Co4ZnAl5 in P4/mmm, (110) surface, 4.0 Å film by BEEF-vdW -> electronic DOS in a window of about ±0.2 eV centered on the Fermi energy 0.961 states/eV per atom
Hf-Pd-Al compound HfPd5Al in P4/mmm by PBEsol -> elastic stiffness c33 245.2 GPa, elastic stiffness c44 84.28 GPa, VRH Poisson's ratio 0.314
In2Ga5As2Sb5 in Imm2, neutral antisite As on the Sb sublattice (As_Sb) (next to 4 Ga), vs. pure elements, 28 atoms/cell by SG4 (remark: doubtful: it includes the strain energy of another functional's geometry) -> formation enthalpy -0.14 eV
Ta2Mo2S5Se3 in P3m1, neutral antisite S on the Se sublattice (S_Se) (site 2 of 3), vs. pure elements, 48 atoms/cell by HSE06+D3(BJ) (remark: doubtful: it includes the strain energy of another functional's geometry) -> formation enthalpy -0.39 eV
strontium calcium manganese selenide (SrCaMnSe3) in Cmcm, I-for-Se substitution (I_Se) (6-fold site), 1/18 substitution by HISS (remark: not the ground state) -> calculated largest energy gap near the Fermi level 2.368 eV, calculated HOMO-LUMO energy gap ΔEHL 0.258 eV, total spin moment ms of the cell 29 μ_B, maximum local spin moment 4.491 μ_B
Zr2NiGeSi in C2/m by BEEF-vdW (remark: doubtful: it includes the strain energy of another functional's geometry) -> formation enthalpy -0.85 eV/atom
Rb2NaAs in P63/mmc by LDA (remark: doubtful: it includes the strain energy of another functional's geometry) -> formation enthalpy -0.38 eV/atom
Ni7As2Te in I4/mmm by PBEsol -> formation enthalpy -0.16 eV/atom
PbSn2Se2Te in P3m1 by r2SCAN -> hole effective mass (harmonic mean over directions) 0.136 m_e
strontium calcium oxide (SrCa2O3) in P-3m1 by LDA -> calculated energy band gap 3.29 eV
Nb2AlC MAX phase, Li-for-Al substitution (Li_Al), 1/8 substitution by HSE06 (remark: doubtful) -> substitutional energy 1.73 eV
Fr2Ni3S4 in Fmmm, neutral Ni vacancy (site 1 of 2), 36-atom cell by BEEF-vdW -> total spin moment ms of the cell 2 μ_B, maximum local spin moment 0.207 μ_B
In4Ga2P3As3 in Pm, Si-for-Ga substitution (Si_Ga) (next to 1 As and 3 P), 1/4 substitution by N12 -> substitutional energy 1.30 eV
rubidium palladium phosphide (Rb2PdP2) in Cmcm, neutral antisite P on the Pd sublattice (P_Pd), supercell of 30 atoms by HSE06 -> average outward relaxation of the first-neighbor shell around the defect 0.171 Å, maximum host-atom displacement 0.824 Å
cobalt ditelluride in C2/m, (110) slab, thickness t = 10.0 Å by HSE06 -> electronic DOS in a window of about ±0.2 eV centered on the Fermi energy 0.267 states/eV per atom
magnesium cadmium telluride (MgCdTe2) in Fdd2 by PBEsol -> hole effective mass (harmonic mean over directions) 0.285 m_e